{"compound": "zinc-blende AlAs", "space_group": "F-43m", "system": "-2.4% uniaxial strain along [001]", "method": "PBE+D3(BJ)", "hole eff. mass (directional harmonic avg.) [mₑ]": 0.259, "ΔE vs. the undeformed cell [meV per atom]": 2.962, "uniaxial tensile stress (negative in compression) [GPa]": -1.675}
{"compound": "h-BN", "system": "+1.2% equibiaxial strain in (0001)", "method": "non-SCC DFTB+LJ (tight binding)", "remark": "doubtful", "hole eff. mass (directional harmonic avg.) [mₑ]": 0.999}
{"compound": "antifluorite K₂Se", "system": "(001) in-plane biaxial strain of +3%, no out-of-plane cell relaxation", "method": "DFT (PBEsol)", "remark": "doubtful", "hole eff. mass (directional harmonic avg.) [mₑ]": 2.926}
{"compound": "SnSi5C6", "space_group": "P3m1", "system": "+2.4% biaxial strain in the (0001) plane, other dimensions held", "method": "DFT (PBE)", "hole eff. mass (directional harmonic avg.) [mₑ]": 0.625, "ΔE vs. the undeformed cell [meV per atom]": 19.44, "average in-plane normal stress (+ tensile, − compressive) [GPa]": 10.92}
{"compound": "alpha-Si₃N₄", "system": "uniaxially strained by -1.5% along [0001]", "method": "DFT (PBEsol)", "remark": "doubtful", "hole eff. mass (directional harmonic avg.) [mₑ]": 1.305}
{"compound": "Hf2ZrTiO8", "space_group": "P2", "system": "-0.8% uniaxial strain along [001]", "method": "DFT (PBEsol)", "remark": "doubtful", "hole eff. mass (directional harmonic avg.) [mₑ]": 2.690}
{"compound": "hexagonal ordered InSe₀.₅S₀.₅", "space_group": "P6̄m2, hexagonal", "method": "r²SCAN+rVV10", "hole eff. mass (directional harmonic avg.) [mₑ]": 0.274}
{"compound": "orthorhombic Sb₂Se₃", "space_group": "Pnma, orthorhombic", "system": "uniaxially strained by +0.75% along [010]", "method": "GLLB-SC", "hole eff. mass (directional harmonic avg.) [mₑ]": 0.475}
{"compound": "KNaH2Te2", "space_group": "Pm", "method": "DFT (PBE)", "hole eff. mass (directional harmonic avg.) [mₑ]": 0.648}
{"compound": "monoclinic InNbO₂S₂", "space_group": "P2₁, monoclinic", "method": "DFT (PBE)", "hole eff. mass (directional harmonic avg.) [mₑ]": 1.512}
{"compound": "trigonal GeSi₂", "space_group": "P3̄m1, trigonal", "system": "(0001) in-plane biaxial strain of +2%, no out-of-plane cell relaxation", "method": "DFT-LDA", "hole eff. mass (directional harmonic avg.) [mₑ]": 0.216, "ΔE vs. the undeformed cell [meV per atom]": 11.15, "average in-plane normal stress (+ tensile, − compressive) [GPa]": 4.215}
{"compound": "SiC", "space_group": "P3m1", "experiment": "SiC (6H, P63mc): hole mass = 1 m_e (p-type, Hall measurements)", "method": "DFT (PBE)", "hole eff. mass (directional harmonic avg.) [mₑ]": 0.566}